Q: What does r2SCAN+rVV10 give for a sheet of MoSeTe in No. 8 (number of layers: 1)?
A: The calculated E$_{g}$ (direct) is 1.459 eV.

Measurements on CdS (P63mc) find an electron affinity of 4.5 eV (approximate value).
Task: estimate the r2SCAN result for the (110) surface of rock-salt CdS in Fm-3m (17.2 Å film).
Answer: electron affinity χ 4.81 eV

Q: What does PET-OMat-S (machine-learned potential) give for $\mathrm{Vac_{Hf}}^{×}$ in HfPtSi in No. 216 (pure-element reservoirs, 24-atom supercell)?
A: The energy of formation is 4.46 eV.

Task: estimate the SevenNet-0 (machine-learned potential) result for the (010) surface of Ga$_{3}$Al$_{2}$AsSb$_{4}$ in No. 8 (slab thickness = 8.6 Å).
Answer: surface energy σ 0.41 J/m²

Task: estimate the AM05 result for FeCo$_{2}$Ni$_{3}$ in No. 99.
Answer: net magnetic moment μ 1.27 μ_B/atom

Task: estimate the PBEsol result for Ge substituting for Si (site 4 of 4) in TiNbSi4 in Amm2 (25% Ge).
Answer: a 3.610 Å, lattice parameter b 3.560 Å, lattice constant c 13.73 Å, average distance from the dopant site to its 8 nearest neighbors 2.617 Å and relative change in volume per atom 3.077 %

As measured, FeI2 (P-3m1) has a formation enthalpy of -27 kcal/mol (298 K).
Q: What does PBE give for CdI2-type ferrous iodide (remark: not the ground state; doubtful: it includes the strain energy of another functional's geometry)?
A: The E$_{f}$ is -0.22 eV/atom.

Task: estimate the r2SCAN result for Hf3CN2 in P2/m.
Answer: E$_{f}$ -1.78 eV/atom

Q: What does PBEsol give for the (11-20) surface of TiNiSi4 in R-3m (7.3 Å film)?
A: The work function φ is 4.58 eV.

Task: estimate the PBE result for ordered Ga$_{0.75}$Al$_{0.25}$N in No. 215.
Answer: a 4.514 Å

Task: estimate the PBEsol result for $\mathrm{Ge_{Bi}}$ (6-fold site) in LaBi$_{2}$FeO$_{6}$ in No. 146 (1 out of 6).
Answer: M$_{tot}$ per cell 14 μ_B and largest atomic spin magnetic moment 3.674 μ_B

Q: What does PBE give for $\mathrm{Al_{Ga}}$ (site 2 of 4) in Ga$_{7}$P$_{6}$As in No. 8 (1 out of 14) (remark: doubtful)?
A: The substitution energy is -0.40 eV.